- (001) Ga$_{4}$AgCa surface (C2/m), d$_{slab}$ = 15.5 Å: DFT-PBEsol work function φ 4.31 eV
- (001) Co$_{5}$TaTi$_{6}$ surface (Immm), d$_{slab}$ = 18.9 Å: DFT-r2SCAN (remark: doubtful) work function φ 4.13 eV
- (100) CoRh$_{2}$Mo surface (I4/mmm), d$_{slab}$ = 3.8 Å: DFT-PBEsol work function φ 4.82 eV
- Co2Ni3As2, (010) film, about 11 Å thick (on the ordered crystal's own axes), with Mn for the outermost Co: DFT-HSE06 (remark: doubtful: the cells may be in different spin or electronic states, so their differences needn't come from the stated change) work function φ 3.57 eV
- (11-20) Al$_{2}$Pd$_{4}$TiHf surface (P-6m2), d$_{slab}$ = 10.6 Å: DFT-PBEsol work function φ 4.54 eV
- (001) CoZrSi surface (Pnma), d$_{slab}$ = 14.1 Å: DFT-PBEsol work function φ 3.52 eV
- (10-10) Zn$_{3}$CuAu$_{2}$Sc$_{3}$ surface (P-62m), d$_{slab}$ = 18.2 Å: DFT-PBEsol work function φ 3.73 eV
- (11-20) Cu$_{3}$Co surface (P-6m2), d$_{slab}$ = 7.5 Å: AM05 work function φ 4.24 eV
- Sc6PAs5 (C2/m), (010) surface, 17.1 Å film: HISS work function φ 4.43 eV
- (001) RhCu$_{2}$Se$_{4}$ surface (P2/m), d$_{slab}$ = 17.1 Å: DFT-PBEsol work function φ 5.02 eV
- B11 TiAu (P4/nmm), (100) surface, 9.9 Å film: DFT-r2SCAN work function φ 3.74 eV
- WMo2Ge6 (Immm), (010) surface, 8.2 Å film: DFT-r2SCAN work function φ 4.54 eV